## aqueous [Fe(OH)(H2O)5]⁺, octahedral, quintet
B3LYP-D4/C-PCM with 12 explicit outer waters results
mean bond length from Fe to hydroxide: 2.022 Å
mean bond length from Fe to water: 2.217 Å
mean number of hydrogen bonds donated to the outer waters: 10.7
mean number of hydrogen bonds accepted from the outer waters: 4.7

## 8-formula-unit perovskite CaTiO3 cell containing 1 Al and 1 Ta in place of Ti atoms, lowest-energy config. found, stress = 0, SG P-1, pseudocubic a ≤ b ≤ c
PBEsol on r2SCAN+rVV10 geometries results
remark: not checked against measurements
mean Born effective charge of O along a: -2.97 e
mean Born effective charge of O along b: -2.98 e
mean Born effective charge of O along c: -2.98 e

## gas-phase reaction MoOCl4 + Si(NH2)(OSiH3)3 → Mo(OSi(OSiH3)3)(NH2)Cl4, second reactant: a molecular model of an amino group on oxide; surface modeled: silicon oxynitride
transition-state theory with Eckart tunneling on ωB97M-V//ωB97X-D3(BJ) (ωB97X-V for some structures) results
remark: not checked against measurements
log10 of the reaction probability per collision (100 °C, high-pressure limit): -19.8
log10 of the reaction probability per collision (200 °C, high-pressure limit): -17.3
log10 of the reaction probability per collision (300 °C, high-pressure limit): -15.7
log10 of the reaction probability per collision (400 °C, high-pressure limit): -14.5

## amorphous gallium zinc oxide with an atomic Ga:Zn ratio of 2:1, O atom (bonded to 2 Ga and 1 Zn; 3.13 Å from the defect) at an O vacancy holding one H (charge +1; as H on metal; the missing O was bonded to 2 Ga and 1 Zn; nearest metals Ga at 1.8 Å, Zn at 2.0 Å, Ga at 2.5 Å, Zn at 3.1 Å and Ga at 3.3 Å)
LAK on r2SCAN geometries results
remark: such values missed their lab check; a learned potential made the glass
quadrupole coupling C_Q of ¹⁷O: 5.00 MHz

## atomic O adsorbed on Ru(0001) precovered with 2.9 tmm per nm², 1.02 nm² cell, tmm: trimethylenemethane
rev-vdW-DF2 results
shortest bond from adsorbate O to surface Ru: 1.98 Å

## the gas-phase dissociative ionization e⁻ + SnBr → Sn⁺ + Br + 2 e⁻
B2GP-PLYP-D3(BJ)//ωB97X-D3(BJ) results
remark: not checked against measurements
thermochemical threshold energy at 0 K: 10.44 eV

## Rh (Fm-3m), S on Rh's site at the intrinsic stacking fault on (111)
r2SCAN results
remark: not checked against measurements; a lower structure may be missing
segregation energy (on the site nearest the fault plane, negative if bound): -0.160 eV

## bare W(100), one impact of a neutral 15 eV He atom, incident along the normal, on a line that passes 0.90 Å from W at the top and 1.31 Å from W 1.5 Å below the top, slab at 0 K
r2SCAN molecular dynamics results
remark: not checked against measurements; one trajectory, not a mean
number of the slab's bonds left broken: 0.00

## a free-standing (100) film of 6 cation layers cut from antipolar orthorhombic (Pbca) ZrO2, indexed on a 10.1 × 5.3 × 5.1 Å cell, with 2 × (O added as a peroxide) on each face per 27 Å² cell
one-shot HSE06 on r2SCAN+rVV10 orbitals and geometries results
remark: this method missed its lab check; the k-mesh can miss a band edge
ionisation energy (from the bulk band edge, mean of both faces): 10.19 eV

## P21/c ZrO2 with 3.12% of the cations replaced by Ba, charge-balanced by O vacancies at 1.56% site concentration, coherent with the (001) plane of the polar phase at +2% biaxial strain, in its own most stable orientation, one SQS supercell (Zr31BaO63)
r2SCAN+rVV10 results
mean Bader charge of Ba: 1.54 e
mean Bader charge of Zr: 2.68 e
mean Bader charge of O: -1.34 e

## HN(CH3)2 adsorbed on the (111) facet of CoSi2 with Si as the terminating layer
r2SCAN+rVV10//rev-vdW-DF2 results
remark: the same calculation in rev-vdW-DF2 missed its lab check
adsorption energy (negative if bound): -1.45 eV
formation energy (against CH4(g), NH3(g) and H2(g)): 0.67 eV

## Mg/Nb co-doped tetragonal ZrO2 (P42/nmc) with 3.12% Mg and 6.25% Nb on the cation sites, fully relaxed Zr29Nb2MgO64 supercell, one special quasi-random structure
r2SCAN+rVV10 results
remark: this method missed its lab check
mean static permittivity (at fixed strain): 51.7
lowest principal static permittivity (at fixed strain): 18.7
middle principal static permittivity (at fixed strain): 66.0
highest principal static permittivity (at fixed strain): 70.3

## a-Si2N2O with NH2, OH and NH surface densities of 1.7, 3.4 and 3.4 nm⁻², band of the Si-N stretch of NH2 bonded to Si (mixed with the motion of the slab's own bonds; antisymmetric Si-N stretch of NH bonded to two Si; 3 modes per cell), supercell cross-section 1.2 nm²
PBEsol results
remark: one small patch, and a learned potential made the glass
mean length of the stretching bonds: 1.713 Å

## CH3C(O)CHC(CH2)O* → CH3CCHC(CH2)O* + O* on Mo(321)
r2SCAN+rVV10//rev-vdW-DF2 results
remark: not checked against measurements
reaction energy (each species adsorbed separately): -1.37 eV

## electron-induced heterolysis Ta(NH2)4 → Ta(NH2)3⁺ + NH2⁻ in the gas phase
CCSD(T)//ωB97X-D3(BJ) results
remark: not checked against measurements
thermochemical threshold energy at 0 K: 8.82 eV

## gaseous NiCl⁺, triplet, cation of: nickel monochloride
ωB97X-D3(BJ) results
zero-point energy: 0.030 eV
harmonic wavenumber: 478 cm-1

## a Si dangling bond (backed by two O and one Si) near the interface of SiO2 on Si(111), 1.4 Å into the amorphous SiO2 from interface 1
HSE06 results
remark: one site in one model
net spin moment (charge state 0): 1 μB
length of the Si atom's shortest bond, to O (charge state 0): 1.647 Å
intrinsic atomic orbital (IAO) charge of the Si atom (charge state 0): 0.99 e
largest Hirshfeld spin of one atom, on Si (charge state 0): 0.57 μB

## (001) slab in vacuum with 3 cation layers cleaved from bulk α-PbO2-type GeO2 (space group Pbcn), indexing cell: 4.3 × 5.3 × 4.8 Å, adsorbates: none
one-shot HSE06 on r2SCAN+rVV10 orbitals and geometries results
remark: not checked against measurements; it may have no barrier to the lower form; only metastable
surface energy (mean of both faces): 1.39 J/m²
energy relative to the bulk rutile (P42/mnm) phase: 778.0 meV per cation

## fluorine-doped silicate glass (SiOF) with 7 at% F (Si36F8O68 supercell), reaction Si-O + H2O → Si-OH + H-O of one molecule with one Si-O bond, at one Si–O bond (1.62 Å) chosen for its low-lying transition state, where the attacked Si has 1 F and 3 O neighbors and the leaving O has 2 Si neighbors and a bond angle of 135°
rev-vdW-DF2 on r2SCAN+rVV10 geometries results
remark: barely checked against measurements; the glass is a bond-switching model; probably about 0.2 eV too low, to judge by coupled cluster on molecules
transition-state energy (relative to the free gas and the empty glass): 0.66 eV
activation barrier (from the molecule's lowest state beside the bond): 0.99 eV

## wurtzite aluminum nitride (P63mc, hexagonal), Ge on the N site, global-minimum configuration found for each charge state
r2SCAN results
remark: not checked against measurements
relaxation volume (charge -1, Fermi level at the valence band top): 20.0 Å³
relaxation volume (charge -1, Fermi level at the conduction band bottom): 13.3 Å³
slope of the formation energy with tensile biaxial strain in the (001) plane (charge -1, Fermi level at the valence band top): -519 meV/%
slope of the formation energy with tensile strain under uniaxial stress along [100] (charge -1, Fermi level at the valence band top): -185 meV/%

## intermediate in the aqueous oxidation of the Si-Si bond of Si(SiH3)2(OH)-SiH3 (a cluster model of silicon) by H2O2 with F⁻, 3 further explicit waters, etchant at 1 mol/L, its parts already together, multistep oxidation; at this point: with the bond whole
B3LYP-D4/C-PCM results
Si-Si distance (bond to the leaving group): 2.342 Å

## Al–K pair (neutral atoms, isolated), lowest-lying state found, measured from the free-atom dissociation limit
scalar-relativistic Hartree-Fock results
remark: not checked against measurements
interaction energy (0.4 Å apart): 1172.3 eV
interaction energy (0.45 Å apart): 849.7 eV
interaction energy (0.5 Å apart): 628.9 eV
interaction energy (0.6 Å apart): 370.1 eV
interaction energy (0.7 Å apart): 237.5 eV
interaction energy (0.8 Å apart): 163.3 eV

## bare Cu(111), tetrakis(dimethylamido)zirconium adsorbed on a full inhibitor layer of butanethiol (bound by BuSH → C4H9S* + ½ H2; 6.1 per nm²), less one molecule per cell,, 1.48 nm² cell
rev-vdW-DF2//r2SCAN+rVV10 results
remark: not checked against measurements
molecular adsorption energy (negative if bound): -0.54 eV

## amorphous indium zinc oxide with an atomic In:Zn ratio of 5:1, Zn atom (bonded to 4 O; to 5 O without the defect; 2.49 Å from the defect) at an O vacancy holding one H (charge +1; as H on metal; the missing O was bonded to 3 In and 1 Zn; nearest metals In at 2.0 Å, Zn at 2.5 Å, In at 2.6 Å, In at 2.8 Å and In at 3.0 Å)
r2SCAN results
remark: not checked against measurements; a learned potential made the glass; without the cell's charged background, about 0.2 eV higher per unit of positive charge; with the core hole its sign may differ
initial-state Zn 1s binding-energy shift (relative to its element's mean in the defect-free film): 0.88 eV
initial-state Zn 1s binding-energy shift (relative to the same atom without the defect): 0.75 eV